Simulation summary

PBEsol predicts that the MoMnN(010) surface in Pmn2_1, No. 31 has a surface energy per unit area of 2.38 J/m^2.
r²SCAN+rVV10 gives MoPtAg2Te6 in P-31m, No. 162 a net spin moment of 0.00 Bohr magnetons per atom.